At the binary-encounter-Bethe (BEB) theory on Hartree-Fock orbitals with an ωB97M-V threshold level, gaseous Y(SiH3)Cl2 (name: dichloro(silyl)yttrium) (remark: not checked against measurements; Hartree-Fock's electronic state may differ from DFT's) shows a total ionization cross section at an incident electron energy of 70 eV of 14.9 Å², a total ionization cross section at an incident electron energy of 100 eV of 14.1 Å², a total ionization cross section at an incident electron energy of 200 eV of 10.7 Å², a total ionization cross section at an incident electron energy of 500 eV of 6.04 Å² and a total ionization cross section at an incident electron energy of 1000 eV of 3.61 Å².

According to binary-encounter-Bethe (BEB) theory on Hartree-Fock orbitals with an ωB97M-V threshold, gaseous Hf(SiCl3)Cl3 (name: trichloro(trichlorosilyl)hafnium) (remark: not checked against measurements; Hartree-Fock's electronic state may differ from DFT's) has a total ionization cross section at an incident electron energy of 70 eV of 23.5 Å², a total ionization cross section at an incident electron energy of 100 eV of 22.6 Å², a total ionization cross section at an incident electron energy of 200 eV of 17.6 Å², a total ionization cross section at an incident electron energy of 500 eV of 10.2 Å² and a total ionization cross section at an incident electron energy of 1000 eV of 6.10 Å².

At the binary-encounter-Bethe (BEB) theory on Hartree-Fock orbitals with an ωB97M-V threshold level, gaseous AlH2(NHMe) (name: dihydrido(methylamido)aluminium) (remark: not checked against measurements) shows a total ionization cross section at an incident electron energy of 70 eV of 9.05 Å², a total ionization cross section at an incident electron energy of 100 eV of 8.64 Å², a total ionization cross section at an incident electron energy of 200 eV of 6.66 Å², a total ionization cross section at an incident electron energy of 500 eV of 3.82 Å² and a total ionization cross section at an incident electron energy of 1000 eV of 2.29 Å².

According to binary-encounter-Bethe (BEB) theory on Hartree-Fock orbitals with an ωB97M-V threshold, gaseous SiCl2(SMe2) (name: dichloro(dimethyl sulfide)silicon) (remark: not checked against measurements) has a total ionization cross section at an incident electron energy of 70 eV of 18.7 Å², a total ionization cross section at an incident electron energy of 100 eV of 17.7 Å², a total ionization cross section at an incident electron energy of 200 eV of 13.6 Å², a total ionization cross section at an incident electron energy of 500 eV of 7.73 Å² and a total ionization cross section at an incident electron energy of 1000 eV of 4.62 Å².

According to binary-encounter-Bethe (BEB) theory on Hartree-Fock orbitals with an ωB97M-V threshold, gaseous SiH(NHtBu) (name: (tert-butylamido)hydridosilicon) (remark: not checked against measurements) has a total ionization cross section at an incident electron energy of 70 eV of 16.5 Å², a total ionization cross section at an incident electron energy of 100 eV of 15.8 Å², a total ionization cross section at an incident electron energy of 200 eV of 12.4 Å², a total ionization cross section at an incident electron energy of 500 eV of 7.15 Å² and a total ionization cross section at an incident electron energy of 1000 eV of 4.31 Å².

At the binary-encounter-Bethe (BEB) theory on Hartree-Fock orbitals with an ωB97M-V threshold level, gaseous Sn(OMe)2 (name: dimethoxotin) (remark: not checked against measurements) shows a total ionization cross section at an incident electron energy of 70 eV of 12.3 Å², a total ionization cross section at an incident electron energy of 100 eV of 12.1 Å², a total ionization cross section at an incident electron energy of 200 eV of 9.76 Å², a total ionization cross section at an incident electron energy of 500 eV of 5.80 Å² and a total ionization cross section at an incident electron energy of 1000 eV of 3.53 Å².

According to binary-encounter-Bethe (BEB) theory on Hartree-Fock orbitals with an ωB97M-V threshold, gaseous PHMe2 (name: dimethylphosphine) (remark: not checked against measurements) has a total ionization cross section at an incident electron energy of 70 eV of 9.94 Å², a total ionization cross section at an incident electron energy of 100 eV of 9.47 Å², a total ionization cross section at an incident electron energy of 200 eV of 7.26 Å², a total ionization cross section at an incident electron energy of 500 eV of 4.14 Å² and a total ionization cross section at an incident electron energy of 1000 eV of 2.48 Å².

At the binary-encounter-Bethe (BEB) theory on Hartree-Fock orbitals with an ωB97M-V threshold level, gaseous SiH3(NHMe) (name: (methylamino)silane) (remark: not checked against measurements) shows a total ionization cross section at an incident electron energy of 70 eV of 9.40 Å², a total ionization cross section at an incident electron energy of 100 eV of 9.04 Å², a total ionization cross section at an incident electron energy of 200 eV of 7.03 Å², a total ionization cross section at an incident electron energy of 500 eV of 4.05 Å² and a total ionization cross section at an incident electron energy of 1000 eV of 2.44 Å².

According to binary-encounter-Bethe (BEB) theory on Hartree-Fock orbitals with an ωB97M-V threshold, gaseous RuMe(CO)2 (name: dicarbonyl(methyl)ruthenium) (remark: not checked against measurements; Hartree-Fock's electronic state may differ from DFT's) has a total ionization cross section at an incident electron energy of 70 eV of 13.3 Å², a total ionization cross section at an incident electron energy of 100 eV of 13.4 Å², a total ionization cross section at an incident electron energy of 200 eV of 11.1 Å², a total ionization cross section at an incident electron energy of 500 eV of 6.81 Å² and a total ionization cross section at an incident electron energy of 1000 eV of 4.20 Å².

At the binary-encounter-Bethe (BEB) theory on Hartree-Fock orbitals with an ωB97M-V threshold level, gaseous YH(OMe)2 (name: hydridodimethoxoyttrium) (remark: not checked against measurements; Hartree-Fock's electronic state may differ from DFT's) shows a total ionization cross section at an incident electron energy of 70 eV of 13.3 Å², a total ionization cross section at an incident electron energy of 100 eV of 13.2 Å², a total ionization cross section at an incident electron energy of 200 eV of 10.7 Å², a total ionization cross section at an incident electron energy of 500 eV of 6.42 Å² and a total ionization cross section at an incident electron energy of 1000 eV of 3.93 Å².

At the binary-encounter-Bethe (BEB) theory on Hartree-Fock orbitals with an ωB97M-V threshold level, gaseous RuCl2Br (name: bromodichlororuthenium) (remark: not checked against measurements; Hartree-Fock's electronic state may differ from DFT's) shows a total ionization cross section at an incident electron energy of 70 eV of 13.8 Å², a total ionization cross section at an incident electron energy of 100 eV of 13.3 Å², a total ionization cross section at an incident electron energy of 200 eV of 10.5 Å², a total ionization cross section at an incident electron energy of 500 eV of 6.16 Å² and a total ionization cross section at an incident electron energy of 1000 eV of 3.73 Å².

According to binary-encounter-Bethe (BEB) theory on Hartree-Fock orbitals with an ωB97M-V threshold, gaseous WF (name: tungsten monofluoride) (remark: not checked against measurements; its ionization threshold is unsure; Hartree-Fock's electronic state may differ from DFT's) has a total ionization cross section at an incident electron energy of 70 eV of 6.64 Å², a total ionization cross section at an incident electron energy of 100 eV of 6.48 Å², a total ionization cross section at an incident electron energy of 200 eV of 5.28 Å², a total ionization cross section at an incident electron energy of 500 eV of 3.21 Å² and a total ionization cross section at an incident electron energy of 1000 eV of 1.98 Å².